Calculations on DyNiSi2 (space group No. 63) with SCAN+rVV10 (remark: not the ground state) yield a magnetic moment per atom of 1.21 μ_B/atom.
With GGA-PBEsol, we obtain for Pb2CrReO6 (space group Fm-3m) (remark: doubtful) an atomic volume of 12.0 Å3/atom.
Calculations on YCu3Ga2 (space group P63/mmc) with r2SCAN+rVV10 yield an atomic volume of 15.8 Å3/atom.
With GGA-PBEsol, we obtain for Co2Lu4Mg3 (space group No. 10) a computed bandgap energy of 0.00 eV.
With GGA-PBEsol, we obtain for Re substituting for Nb in WC-type NbN (space group P-6m2) (1 in 18) an electronic density of states near the Fermi level (within about 0.4 eV) of 0.141 states/eV per atom.
Calculations on a (001)-oriented AgBiIn surface (space group No. 71) (5.9 Å film) with r²SCAN yield a work function Φ of 4.21 eV.
With HSE06, we obtain for the neutral point defect Ta_Mo in C4MoNb6Ta (space group No. 156) (48-atom cell) an electronic density of states near the Fermi level (within about 0.4 eV) of 0.277 states/eV per atom.
Calculations on a (10-10)-oriented Ag3Ca4Rh surface (space group No. 166) (4.4 Å film) with HSE06 yield a computed bandgap energy of 0.00 eV.
With r²SCAN, we obtain for the (100) surface of Pb4SnSe2Te3 (space group Imm2) (8.9 Å film) an ionization potential (IP) of 4.77 eV.
Calculations on the point defect Pt_Au (next to 2 Au, 2 In and 3 Sn) in Au4InSn2 (space group No. 55) (1 in 16) with r2SCAN+D3(BJ) (remark: doubtful) yield an electronic density of states near the Fermi level (within about 0.4 eV) of 0.293 states/eV per atom.
Calculations on a (100)-oriented α-cristobalite GeO2 surface (7.5 Å film) with r²SCAN yield a surface energy σ of 0.51 J m-2.
With HSE06, we obtain for the neutral point defect Sc_i in HfMgO6Sc2 (space group No. 146) (40-atom cell) a computed widest band gap in the vicinity of the Fermi level of 4.813 eV, a computed electronic gap between occupied and empty levels of 0.000 eV, a cell spin magnetic moment of 1 Bohr magnetons and a maximum atom-resolved spin moment of 0.184 Bohr magnetons.
Calculations on Pt3Ru2 (space group No. 166) with MACE-MPA-0 (machine-learned potential) yield a G_VRH of 102.3 GPa, an isotropic Young's modulus in the Voigt–Reuss–Hill (VRH) scheme of 273.5 GPa, an elastic stiffness constant C11 of 491.5 GPa, an elastic stiffness constant C12 of 203.2 GPa, an elastic stiffness constant C13 of 174.3 GPa and an elastic stiffness constant C33 of 436.8 GPa.
With r²SCAN, we obtain for a (110)-oriented Hf2NiTi surface (space group No. 123) (6.6 Å film) a surface energy σ of 1.84 J m-2.
Calculations on the neutral point defect C_i in C3Si2Ti (space group No. 8) (48-atom cell, from the pure elements) with SCAN (remark: doubtful: it includes the strain energy of another functional's geometry) yield a formation enthalpy of 2.00 eV.
Calculations on I substituting for Te in 1T-SiTe2 (space group P-3m1) (1 in 36) with rVV10 (remark: doubtful) yield an electronic density of states near the Fermi level (within about 0.4 eV) of 0.500 states/eV per atom.